r²SCAN predicts that monoclinic BiNa₂SeTe₃Y (Pm) (remark: without LO-TO splitting) has a highest Γ-point phonon frequency of 181 cm⁻¹.
PBEsol predicts that orthorhombic BeCd₄SSe₄ (Imm2) (remark: without LO-TO splitting) has a highest Γ-point phonon frequency of 461 cm⁻¹.
r²SCAN gives orthorhombic Al₃AsNP (Imm2) (at 5 GPa) (remark: without LO-TO splitting) a highest Γ-point phonon frequency of 552 cm⁻¹.
PBEsol predicts that HfTiMoCo (P4mm) (on the lattice of HfTiMoPt) (remark: without LO-TO splitting) has a highest Γ-point phonon frequency of 250 cm⁻¹.
HSE06 gives HfPtNi2 (P4/mmm) (remark: without LO-TO splitting) a highest Γ-point phonon frequency of 230 cm⁻¹.
PET-MAD-S 1.6+D3(BJ) (machine-learned potential) gives rhombohedral AcF₆Ga (R3̄m) (at 8 GPa) (remark: without LO-TO splitting) a highest Γ-point phonon frequency of 652 cm⁻¹.
PBEsol gives tetragonal CuHfTa (P4/nmm) (remark: without LO-TO splitting) a highest Γ-point phonon frequency of 169 cm⁻¹.
PET-OMAD-S (machine-learned potential) predicts that Sc2ZrIn (P4/mmm) (+1% biaxial strain in the (001) plane) (remark: doubtful: it relaxed to a cell whose proportions differ from the given one's by over 8%; without LO-TO splitting) has a highest Γ-point phonon frequency of 185 cm⁻¹.
PET-MAD-S 1.6 (machine-learned potential) predicts that rhombohedral RbRhTe₂ (R3̄m) (on the lattice of KRhTe2) (remark: without LO-TO splitting) has a highest Γ-point phonon frequency of 206 cm⁻¹.
MACE-MPA-0+D3(BJ) (machine-learned potential) predicts that rhombohedral As₂Ga₃In₂P₃ (R3m) (+0.5% biaxial strain in the (11-20) plane) (remark: without LO-TO splitting) has a highest Γ-point phonon frequency of 360 cm⁻¹.
PET-OMAD-S (machine-learned potential) predicts that tetragonal AsCaMg₂N (P4/mmm) (remark: without LO-TO splitting) has a highest Γ-point phonon frequency of 521 cm⁻¹.
PBEsol gives rhombohedral AlAs₄In₄Sb (R3m) (remark: without LO-TO splitting) a highest Γ-point phonon frequency of 348 cm⁻¹.